DFT results

* Ga4AsSb3 [Cm], point defect v(Ga)[0] (site 3 of 6), 32-atom cell, chemical potentials of the pure elements: r2SCAN meta-GGA E_form 2.43 eV
* CdZn7O8 [P3m1], neutral O interstitial, 48-atom cell, from the pure elements: r2SCAN meta-GGA E_form 1.44 eV
* YPt2Zn [P4/mmm], point defect v(Pt)[0], 32-atom cell, chemical potentials of the pure elements: r2SCAN meta-GGA E_form 1.73 eV
* Pt3Pd13 [Amm2], neutral Pd vacancy (site 7 of 7), 32-atom cell, Pt-rich: DFT (PBEsol) E_form 1.31 eV